Computed values

Q: What does PBEsol on rescaled r²SCAN geometries give for the bound Br–vacancy pair, with the vacancy on the N site, in TaN (tantalum(III) nitride) (space group P-6m2) (6 Ta and 8 N around the bromine atom) (remark: not checked against measurements; the small cell strains the interstitial, raising its energy)?
A: The interstitial Br–vacancy binding energy without zero-point correction (positive = attractive) is 8.50 eV and the trapping energy of interstitial bromine at the vacancy (positive if trapping is favourable, including r2SCAN zero-point energy) is 8.50 eV.